Calculated properties

Formula	System	Functional	Remark	Result
amorphous HfO₂ surface with an OH density of 6.7 nm⁻² and chemisorbed O-Ru(C₆H₆)(chd·H)* formed when Ru(C₆H₆)(chd) reacts at O-H* with H transferred to the chd ligand	reaction Ru(C6H6)(chd·H)* + H2 → Ru(chd·H)(H2)* + C6H6 (with the co-reactant's H-H bond parted), 1.19 nm² surface unit cell	rev-vdW-DF2//r2SCAN+rVV10	not checked against measurements; a structure isn't fully relaxed; one patch of a glass that a learned potential made	reaction energy with the products still adsorbed, referenced to the separated reactants -0.37 eV; ΔE_rxn (separated reactants → separated products) 0.28 eV; desorption energy of the gaseous by-product 0.65 eV
Si(100)-(2×1), with one H on each dimer atom, carrying the product of Si-H* + Ru(C6H6)(chd) → Si-Ru(C6H6)(chd·H)*	reaction Ru(C6H6)(chd·H)* + H2 → RuH(C6H6)* + chd·H2, 1.18 nm² cell	rev-vdW-DF2//r2SCAN+rVV10	not checked against measurements	ΔE_rxn (separated reactants → separated products) -0.46 eV
hydroxylated monoclinic ZrO2(-111), with 4.5 bridging OH per nm²	reaction Ru(acac)2(CO)2 → Ru(acac)2(CO)* + CO (Ru(acac)2(CO)2 = bis(acetylacetonato)dicarbonylruthenium), 1.33 nm² cell	optB88-vdW//r2SCAN+rVV10	not checked against measurements	reaction energy with the products still adsorbed, referenced to the separated reactants -0.81 eV; ΔE_rxn (separated reactants → separated products) -0.20 eV; overall reaction energy, separated reactants to separated products (annealed surface) -0.47 eV; desorption energy of the gaseous by-product 0.61 eV
wurtzite CoO(0001) with 5.7 bridging OH per nm² (a model of native cobalt oxide)	reaction Si(nPr)(OMe)3 → Si(nPr)(OMe)2* + OMe* (Si(nPr)(OMe)3 = trimethoxy(propyl)silane), 1.40 nm² surface unit cell	r2SCAN+rVV10	not checked against measurements	energy of the adsorbed products relative to the separated reactants, with surface annealing -2.13 eV
clean (100) surface of TiN	reaction SiMe2(C2H4CF3)(NMe2) → C7H15F3NSi* + H* (by C-H scission, with the H going to the surface's N; SiMe2(C2H4CF3)(NMe2) = (dimethylamino)dimethyl(3,3,3-trifluoropropyl)silane), 1.16 nm² surface unit cell	rev-vdW-DF2//r2SCAN+rVV10	not checked against measurements	energy of the adsorbed products relative to the separated reactants, with surface annealing -0.21 eV
clean Pt(111)	reaction C4H9S* → C4H9* + S* at a full inhibitor layer of butanethiol (bound by BuSH → C4H9S* + ½ H2; 5.4 per nm²), 1.67 nm² surface unit cell	r2SCAN+rVV10	this method missed its lab check on layers' densities and losses; the products may lie far above their lowest places; the reference surface relaxed to a lower form	ΔE_rxn to the adsorbed products 0.04 eV
hydrogen-passivated Si₀.₅Ge₀.₅(100)-(2×1) surface with a single H on every dimer atom	reaction Si-H* + MoCl5 → Si-MoCl4* + HCl, 1.22 nm² surface unit cell	rev-vdW-DF2//r2SCAN+rVV10	not checked against measurements; one random arrangement of the alloy	reaction energy with the products still adsorbed, referenced to the separated reactants -0.52 eV; ΔE_rxn (separated reactants → separated products) -0.36 eV; desorption energy of the gaseous by-product 0.16 eV
clean W(110)	reaction SiMe2(tBu)(NMe2) → SiMe2(tBu)* + NMe2* (SiMe2(tBu)(NMe2) = (tert-butyl)(dimethylamino)dimethylsilane), 1.13 nm² surface unit cell	rev-vdW-DF2//r2SCAN+rVV10	not checked against measurements	reaction energy with the products still adsorbed, referenced to the separated reactants -2.06 eV
adsorbate-free (010) face of NiSi (Miller indices referred to the Pnma cell with b shortest)	reaction MoO2Cl2 → MoO2Cl* + Cl*, 1.13 nm² surface unit cell	RPBE//r2SCAN+rVV10	not checked against measurements; the slab has a lower form	reaction energy with the products still adsorbed, referenced to the separated reactants -1.88 eV
clean Co(0001)	reaction [C4H9O3P]H* + MoO2Cl2 → [C4H9O3P]MoOCl2(OH)* at a full inhibitor layer of butylphosphonic acid (bound by BuPO3H2 → PC4H10O3* + ½ H2; 5.4 per nm²), 1.47 nm² surface unit cell	rev-vdW-DF2//r2SCAN+rVV10	not checked against measurements	reaction energy with the products still adsorbed, referenced to the separated reactants 2.40 eV
clean Cu(111)	reaction C6H9* + H2O → BuCCH + OH* at a full inhibitor layer of 1-hexyne (bound by BuCCH → C6H9* + ½ H2; 6.1 per nm²), 1.48 nm² surface unit cell	rev-vdW-DF2//r2SCAN+rVV10	r2SCAN+rVV10 missed its lab check on layers' densities and losses; other bonds change too	ΔE_rxn (separated reactants → separated products) 1.41 eV; desorption energy of the gaseous by-product 1.20 eV
non-crystalline SiO₂ with 4.1 surface OH groups per square nanometer	reaction [C2H3O2]* + Mo(MeCp)(CO)2(NO) → [C2H3O2]Mo(MeCp)(CO)(NO)* + CO (Mo(MeCp)(CO)2(NO) = dicarbonyl(methylcyclopentadienyl)(nitrosyl)molybdenum) at a full inhibitor layer of acetic acid (bound by AcOH + OH* → C2H3O2* + H2O; 3.4 per nm²), less one molecule per cell,, 1.45 nm² surface unit cell	ωB97M-V//r2SCAN+rVV10	not checked against measurements; one patch of a glass that a learned potential made; the slab has a lower form	reaction energy with the products still adsorbed, referenced to the separated reactants 0.44 eV
clean Mo(110)	reaction MoCl5 → MoCl4* + Cl* at a full inhibitor layer of 1,3-diisopropylimidazol-2-ylidene (bound by IiPr → C9H15N2* + ½ H2; 2.0 per nm²), 1.54 nm² surface unit cell	r2SCAN+rVV10	not checked against measurements; the reference layer relaxed to a lower form	reaction energy with the products still adsorbed, referenced to the separated reactants -2.96 eV
bare Ru(0001)	reaction Ru(EtCp)2 → C14H17Ru* + H* (by C-H scission; Ru(EtCp)2 = bis(ethylcyclopentadienyl)ruthenium) at a full inhibitor layer of butyl(dimethylamino)dimethylsilane (bound by SiMe2(nBu)(NMe2) → SiC8H20N* + ½ H2; 1.9 per nm²), less one molecule per cell,, 1.57 nm² cell	optB88-vdW//r2SCAN+rVV10	not checked against measurements; the inhibitors move aside, over an unknown barrier	reaction energy with the products still adsorbed, referenced to the separated reactants -2.57 eV
amorphous Si2N2O with 1.7 NH2, 3.4 OH and 3.4 NH per nm²	reaction O-[C3H9Si]* + Hf(NMe2)4 → O-Hf(NMe2)3* + [C3H9Si]NMe2 (Hf(NMe2)4 = tetrakis(dimethylamido)hafnium) at a full inhibitor layer of (dimethylamino)trimethylsilane (bound by SiMe3(NMe2) + H* → SiC3H9* + C2H7N; 2.5 per nm²), less one molecule per cell,, 1.18 nm² cell	HSE06-D3(BJ)//r2SCAN+rVV10	not checked against measurements; its edge-sharing tetrahedra may be unusually reactive; one patch of a glass that a learned potential made; the slab has a lower form	reaction energy with the products still adsorbed, referenced to the separated reactants -0.18 eV; ΔE_rxn (separated reactants → separated products) -0.70 eV
amorphous Si3N4 with 4.3 NH2 and 4.3 NH per nm², carrying the product of CoCp(CO)2 → Co(C5H5)(CO)* + CO	reaction Co(C5H5)(CO)* + H2 → Co(C5H5)(CO)(H2) (which leaves the surface, with the co-reactant's H-H bond parted), 1.16 nm² surface unit cell	HSE06-D3(BJ)//r2SCAN+rVV10	not checked against measurements; a structure isn't fully relaxed; its edge-sharing tetrahedra may be unusually reactive; one patch of a glass that a learned potential made; the precursor's own reaction is doubtful; the slab has a lower form	reaction energy with the products still adsorbed, referenced to the separated reactants -0.09 eV; ΔE_rxn (separated reactants → separated products) 0.53 eV; desorption energy of the gaseous by-product 0.62 eV
amorphous Al2O3 with 7.2 OH per nm²	reaction [C6H5FN]* + MoCl5 → Cl* + [C6H5FN]MoCl4 at a full inhibitor layer of FC6H4NH2 (bound by FC6H4NH2 + OH* → C6H5NF* + H2O; 3.6 per nm²), 1.11 nm² cell	rev-vdW-DF2//r2SCAN+rVV10	not checked against measurements; in the adsorbed product the ligand only bridges to the surface; one patch of a glass that a learned potential made; the slab has a lower form	reaction energy with the products still adsorbed, referenced to the separated reactants 0.61 eV
native oxide of tungsten, modeled as amorphous WO₃ with 4.1 OH per nm²	reaction C5H13O3Si* + H2O → C5H14O3Si + OH* at a full inhibitor layer of trimethoxy(propyl)silane (bound by Si(nPr)(OMe)3 + H* → SiC5H13O2* + CH4O; 2.0 per nm²), 1.46 nm² surface unit cell	HSE06-D3(BJ)//r2SCAN+rVV10	r2SCAN+rVV10 missed its lab check on layers' densities and losses; one patch of a glass that a learned potential made	reaction energy with the products still adsorbed, referenced to the separated reactants -0.12 eV; ΔE_rxn (separated reactants → separated products) 0.86 eV; desorption energy of the gaseous by-product 0.99 eV
bare cubic TaN(100), distorted	reaction HfCpCl3 → C5H4Cl3Hf* + H* (by C-H scission, with the H going to the surface's N; HfCpCl3 = trichloro(cyclopentadienyl)hafnium), 1.54 nm² cell	RPBE//r2SCAN+rVV10	not checked against measurements; a structure isn't fully relaxed; its electronic state is in doubt; the ideal slab's distortion is peculiar to this cell	energy of the adsorbed products relative to the separated reactants, with surface annealing -0.20 eV
clean CoSi₂(111) terminated by a Si-Co-Si trilayer	reaction [C6H6N]* + MoCl5 → Cl* + [C6H6N]MoCl4 at a full inhibitor layer of aniline (bound by aniline → C6H6N* + H*; 3.6 per nm²), less one molecule per cell,, 1.10 nm² surface unit cell	rev-vdW-DF2//r2SCAN+rVV10	not checked against measurements	ΔE_rxn (separated reactants → separated products) -0.22 eV
hydroxylated (0001) surface of wurtzite ZnO with 5.6 bridging OH groups per nm²	reaction O-H* + HfCl4 → O-HfCl3* + HCl at a full inhibitor layer of (dimethylamino)trimethylsilane (bound by SiMe3(NMe2) + H* → SiC3H9* + C2H7N; 2.8 per nm²), 1.44 nm² surface unit cell	r2SCAN+rVV10	not checked against measurements; a surface atom is drawn up, over an unknown barrier; other bonds change too; the polar slab has an unscreened field	ΔE_rxn (separated reactants → separated products) -0.86 eV
model Ru native oxide: disordered RuO₂ overlayer on Ru(0001), 3.8 OH per nm²	reaction Ru(chd)(CO)3 → Ru(chd)(CO)2* + CO* (Ru(chd)(CO)3 = tricarbonyl(1,3-cyclohexadiene)ruthenium), 1.57 nm² surface unit cell	optB88-vdW//r2SCAN+rVV10	not checked against measurements; its electronic state is in doubt; one patch of a glass that a learned potential made	reaction energy with the products still adsorbed, referenced to the separated reactants -0.92 eV
hydroxylated hexagonal La2O3(0001), with 10.0 OH per nm²	reaction O-H* + MoCl5 → O-MoCl4* + HCl, 1.20 nm² cell	ωB97M-V//r2SCAN+rVV10	not checked against measurements; the slab has a lower form; the surface has many forms, and lower ones may exist	reaction energy with the products still adsorbed, referenced to the separated reactants -3.27 eV; ΔE_rxn (separated reactants → separated products) -3.15 eV; desorption energy of the gaseous by-product 0.13 eV
amorphous MoO₃ with an OH density of 4.1 nm⁻², as a model of native Mo oxide	reaction RuCp2 → C10H9Ru* + H* (by C-H scission, and then H2O leaves to the gas, taking the surface's OH with it; RuCp2 = bis(cyclopentadienyl)ruthenium), 1.46 nm² surface unit cell	r2SCAN+rVV10	not checked against measurements; a structure isn't fully relaxed; one patch of a glass that a learned potential made; the path was followed in a higher electronic state	reaction energy with the products still adsorbed, referenced to the separated reactants -1.22 eV; desorption energy of the gaseous by-product 1.85 eV